Calculated properties

Calculations on ZrNb₂WO₄(AsO₄)₄ (Pm) with TASK yield a calculated difference between the minimum direct gap and the fundamental gap with the TASK functional of 0.04 eV. Calculations on arsenic triselenide (C2) with TASK yield a calculated difference between the minimum direct gap and the fundamental gap with the TASK functional of 0.21 eV. Calculations on YSb3Se6 (Pmn21) with TASK yield a calculated difference between the minimum direct gap and the fundamental gap with the TASK functional of 0.03 eV. Calculations on TiSn₂O₄ (P4₂/mbc) with TASK yield a calculated difference between the minimum direct gap and the fundamental gap with the TASK functional of 0.05 eV. With TASK, we obtain for Na₂MgZnP₂ (Pna2₁) a calculated difference between the minimum direct gap and the fundamental gap with the TASK functional of 0.20 eV. With TASK, we obtain for AlAsO4 (I-4) a calculated difference between the minimum direct gap and the fundamental gap with the TASK functional of 0.00 eV. With TASK, we obtain for AgThNSe (P4/nmm) a calculated difference between the minimum direct gap and the fundamental gap with the TASK functional of 0.00 eV. Calculations on La₂HfTiO₄N₂ (Pc) with TASK yield a calculated difference between the minimum direct gap and the fundamental gap with the TASK functional of 0.10 eV. Calculations on GaSi₄As (P6₃mc) with TASK yield a calculated difference between the minimum direct gap and the fundamental gap with the TASK functional of 0.64 eV. With TASK, we obtain for metaboric acid (P2₁) a calculated difference between the minimum direct gap and the fundamental gap with the TASK functional of 0.00 eV. With TASK, we obtain for Ge₂SeCl₂ (R3m) a calculated difference between the minimum direct gap and the fundamental gap with the TASK functional of 0.00 eV. With TASK, we obtain for CaSiTeO₆ (P6₃22) a calculated difference between the minimum direct gap and the fundamental gap with the TASK functional of 0.30 eV. With TASK, we obtain for titanium dioxide-II a calculated difference between the minimum direct gap and the fundamental gap with the TASK functional of 0.01 eV. Calculations on Si₆As₈Se₃ (P31m) with TASK yield a calculated difference between the minimum direct gap and the fundamental gap with the TASK functional of 0.02 eV. Calculations on InGaAl₂S₄ (I422) with TASK yield a calculated difference between the minimum direct gap and the fundamental gap with the TASK functional of 0.01 eV. With TASK, we obtain for WAs₂Te₂ (R3m) a calculated difference between the minimum direct gap and the fundamental gap with the TASK functional of 0.18 eV. Calculations on ordered Ge₀.₇₅Si₀.₂₅S₂ (P4̄m2) with TASK yield a calculated difference between the minimum direct gap and the fundamental gap with the TASK functional of 0.25 eV. With TASK, we obtain for gallium phosphide (P4₂/mnm) a calculated difference between the minimum direct gap and the fundamental gap with the TASK functional of 0.19 eV. With TASK, we obtain for SrHfSnS₄ (Pnma) a calculated difference between the minimum direct gap and the fundamental gap with the TASK functional of 0.00 eV. Calculations on Ti6Sn7O26 (P-421m) with TASK yield a calculated difference between the minimum direct gap and the fundamental gap with the TASK functional of 0.00 eV. Calculations on LaAgOTe (P4/mmm) with TASK yield a calculated difference between the minimum direct gap and the fundamental gap with the TASK functional of 0.02 eV. With TASK, we obtain for GaWSe₃ (P3) a calculated difference between the minimum direct gap and the fundamental gap with the TASK functional of 0.08 eV. Calculations on Li₄Al₂₀O₃₁ (P1) with TASK yield a calculated difference between the minimum direct gap and the fundamental gap with the TASK functional of 0.02 eV. With TASK, we obtain for HfTi3Sn6O20 (Cmmm) a calculated difference between the minimum direct gap and the fundamental gap with the TASK functional of 0.00 eV. Calculations on indium(III) selenide (P6₃mc) with TASK yield a calculated difference between the minimum direct gap and the fundamental gap with the TASK functional of 0.42 eV. Calculations on Ti₃O₃N₂ (Cmcm) with TASK yield a calculated difference between the minimum direct gap and the fundamental gap with the TASK functional of 0.09 eV. With TASK, we obtain for ordered Cd₀.₂Zn₀.₈O (I4̄) a calculated difference between the minimum direct gap and the fundamental gap with the TASK functional of 0.00 eV. Calculations on Pt2SnS6 (P-31m) with TASK yield a calculated difference between the minimum direct gap and the fundamental gap with the TASK functional of 0.08 eV. With TASK, we obtain for Ca₂GaAlO₅ (Ima2) a calculated difference between the minimum direct gap and the fundamental gap with the TASK functional of 0.00 eV. With TASK, we obtain for gallium(II) sulfide (Pnnm) a calculated difference between the minimum direct gap and the fundamental gap with the TASK functional of 0.24 eV. With TASK, we obtain for PtSnS₄ (P3̄m1) a calculated difference between the minimum direct gap and the fundamental gap with the TASK functional of 0.54 eV. With TASK, we obtain for zinc tellurite (Pnma) a calculated difference between the minimum direct gap and the fundamental gap with the TASK functional of 0.12 eV.